Computed values

Crystal	System	Method	Valence band maximum below the vacuum level [eV]	measured
wurtzite HgTe	(10-10)-oriented surface, 12.0 Å film	r²SCAN+D4	5.01	HgTe (F-43m): ionisation energy 5.5 eV (photoelectric threshold)